DFT results

According to PBE, C<sub>2</sub>Cd<sub>6</sub>PtRu in P4/mmm, no. 123 has an electronic density of states near the Fermi level (within about 0.2 eV) of 0.642 states/eV per atom, a spin polarisation near the Fermi level of -36.72 % and a largest local spin magnetic moment μ<sub>spin</sub> of 0.859 μB. At the HSE06 level, Bi2Sc2Se3Te3 in Cm (at 1.5 GPa) shows a computed lowest direct bandgap of 0.587 eV. At the SevenNet-0 (machine-learned potential) level, Cd<sub>3</sub>Se<sub>2</sub>Te<sub>4</sub>Zn<sub>3</sub> in P3m1, no. 156 shows an atomic volume of 31 Å^3/atom. At the SevenNet-0 (machine-learned potential) level, HgS<sub>4</sub>Zn<sub>3</sub> in Cm, no. 8 shows a heat of formation of -0.6 eV/atom.